First-principles data

Calculations on 2H-phase MoTe₂ (P63/mmc) with 1% S-for-Te substitution (dopant concentration 2.6×10²⁰ cm⁻³) (layered bulk, neutral dopants in a periodic supercell, undoped r2SCAN+rVV10 lattice parameters, without SOC) with LAK on r²SCAN+rVV10 geometries (remark: not checked against measurements) yield a dopant scattering strength for electrons 0.00 eV from the band edge at scattering vector 0.71 Å⁻¹, as rms matrix element times cell volume of 18 eV Å³.

With LAK on r²SCAN geometries, we obtain for AlN (P63mc) with P on 2.78% of the N sites (1.3×10²¹ cm⁻³) (periodic array of neutral dopants, at the undoped r2SCAN lattice, no spin-orbit coupling) (remark: not checked against measurements) a dopant scattering strength for electrons 0.80 eV from the band edge at scattering vector 0.63 Å⁻¹, as rms matrix element times cell volume of 70 eV Å³.